Simulation summary

[DFT-HSE06] C_Si near the SiO2/Si3N4 interface, mixed N/O coordination (1 N, 3 O), 1.8 Å inside a-SiO2 from interface 2 (remark: one site in one model): spin-only total magnetic moment of the supercell, charge state 0 = 0.00 Bohr magnetons, minimum bond length at the C atom (C–O bond), charge state 0 = 1.158 Å, partial charge of the carbon atom from intrinsic atomic orbitals, charge state 0 = 0.62 e
[PBEsol on HSE06 geometries] β-Ga2O3 in C2/m, Tc on Ga's site, charge +2, spin 1, on the Ga site with 6 O at a mean 2.00 Å, about C1 symmetry, nucleus: Ga with 6 O at 1.91 to 2.16 Å, 3.13 Å from the atom with the most spin: ⁶⁹Ga nuclear quadrupole coupling eQV_zz/h = 19.8 MHz, local spin population from Voronoi analysis = 0.015 electrons
[r²SCAN+rVV10] SnSSe (S-Sn-Se from the bottom) on PtSe2 bilayer midway between AbC AbC and AbC BcA stacking, atomic planes listed from the bottom, A/B/C for anions, layers strained to share one in-plane unit cell (remark: not checked against measurements): ΔE_stack vs. AbC AbC = 20.53 meV per unit cell, interlayer spacing d (between the facing atomic planes) = 3.143 Å, ΔV (top vacuum − bottom vacuum) = 322.0 mV
[HSE06 ΔSCF on r²SCAN+rVV10 geometries] pristine (0001) facet of β-phase Si3N4, C atom (bonded to N and 3 C; C-N 1.50 Å, C-C 1.53 Å) of intact adsorbed W(NtBu)2(NMe2)2, surface concentration Γ = 0.67 nm⁻² (remark: its lab check passed, but had no case like this; the surface is metastable, as it has a lower form; partly dissociated, with a bond stretched by over 18%): C 1s core-level binding energy (CLBE, from the surface's pre-adsorption vacuum level, aligned to one measured peak) = 291.52 eV
[HSE06 on r²SCAN+rVV10 geometries] antipolar orthorhombic (Pbca) Hf0.5Zr0.5O2 co-doped with 6.25 cat.% Sc and 3.12 cat.% W, unstressed, disorder represented by a single Zr15Hf14Sc2WO64 quasirandom cell (remark: not checked against measurements): total energy relative to the ferroelectric orthorhombic phase (Pca21) = -7.0 meV per formula unit
[DFT-r2SCAN] barium difluoride in Fm-3m, No. 225, C1 (fluorite) structure, fully relaxed tensile deformation in the [100] direction: true tensile stress at 1% strain = 0.65 GPa, true tensile stress at 2.5% strain = 1.65 GPa, true tensile stress at 5% strain = 3.37 GPa, true tensile stress at 7.5% strain = 5.13 GPa, true tensile stress at 10% strain = 6.99 GPa, true tensile stress at 12.5% strain = 8.92 GPa
[HISS] V_O defect in the interface region of Al2SiO5 on GaN(0001), 3.0 Å into the amorphous Al2SiO5 from interface 1, the Ga face, (0001), of GaN against Al2SiO5, total charge 0, reaction: the O vacancy + H2 → 2 H on its cations (remark: one path at one site in one model; may include a change elsewhere in the stack; not checked against measurements): energy of the initial state with respect to the neutral site plus free H2 = 0.39 eV, saddle-point energy relative to the neutral site and H2 at infinite separation = 1.22 eV, energy change from the isolated neutral site and gaseous H2 to the final state = -0.27 eV
[DFT-r2SCAN] gallium monoarsenide in F-43m, No. 216, Fe on Ga's site at the As core of the Frank partial of vacancy type, (111) stacking fault bounded by a 1/3⟨111⟩ partial running along ⟨110⟩, minimum-energy core found, linear defect density 1 per 16.0 Å: Fe nearest-neighbour distance at the dislocation core (q = -1) = 2.49 Å, q_Löwdin(Fe) at the dislocation core, defect charge q = -1 = 0.98 e, Hirshfeld moment on the Fe atom at the dislocation core (q = -1) = 3.45 Bohr magnetons, distance from the dislocation core center to the most stable site, q = -1 = 3.9 Å, excess Voronoi volume of its most stable site in the clean dislocation core, for charge state -1 = 16.5 %